Simulation summary

At the RPBE//rev-vdW-DF2 level, CCHCHO* → CCHCO* + H* on Ru(0001) (remark: not checked against measurements) shows a reaction energy (each species adsorbed separately) of -0.03 eV.
At the rev-vdW-DF2//r2SCAN+rVV10 level, the reaction Hf(NEtMe)4 → Hf(NEtMe)3* + NEtMe* (Hf(NEtMe)4 = tetrakis(ethylmethylamido)hafnium) on clean (110) facet of Mo (1.12 nm² periodic slab model) (remark: not checked against measurements) shows a reaction energy (from the separated reactants to the adsorbed products, with the surface annealed) of -3.09 eV.